Crystal, Space group, Method, Magnetization M [μ_B/atom]
hexagonal Ba10 Hg1 O24 Pt1 V6, "P-6, hexagonal", r²SCAN+U, 0.0
monoclinic Ge3 Ni2 O8, "C2/m, monoclinic", r²SCAN+U, 0.0